Computed values

Within r²SCAN, Fe2LiN3Sr2 [C2/c, #15] is found to have a mean electron mass of 1.60 m_e.
BaH2O4Sn2 [P21/m, #11] was studied in r2SCAN+rVV10, where its mean electron mass equals 0.81 m_e.
Within r2SCAN+rVV10, C19H11Br2NO [P-1, #2] is found to have a mean electron mass of 3.70 m_e.
Within r2SCAN+rVV10, Cs3NaTe2 [Ibam] is found to have a mean electron mass of 0.31 m_e.
As2Na8Po [Immm, #71] was studied in r2SCAN+rVV10, where its mean electron mass equals 0.11 m_e.
scheelite-type potassium metaperiodate was studied in r²SCAN, where its mean electron mass equals 0.77 m_e.
C4H6O6Zn [P21/c, #14] was studied in r2SCAN+rVV10, where its mean electron mass equals 2.80 m_e.
Within r²SCAN, CuGaIrTa [F-43m, #216] is found to have a mean electron mass of 1.50 m_e.
Within r2SCAN+rVV10, CrCsP2SSe6 [C2, #5] is found to have a mean electron mass of 1.40 m_e.
Ag3HfSc3Se8 [R-3m, #166] was studied in r²SCAN, where its mean electron mass equals 0.98 m_e.
Within r2SCAN+rVV10, Cs5P3Si [Pnma, #62] is found to have a mean electron mass of 1.70 m_e.
F10Hg4Sr [I4/m, #87] was studied in r²SCAN, where its mean electron mass equals 0.40 m_e.
O8OsRaSr2 [P2/m, #10] was studied in r²SCAN, where its mean electron mass equals 1.30 m_e.
Within r2SCAN+rVV10, BeGeCl4 [Cmcm] is found to have a mean electron mass of 0.72 m_e.
Within r²SCAN, Au3Sb4Y3 [I-43d, #220] is found to have a mean electron mass of 0.31 m_e.
Within r²SCAN, AlGd3S7Zn [P63, #173] is found to have a mean electron mass of 28.00 m_e.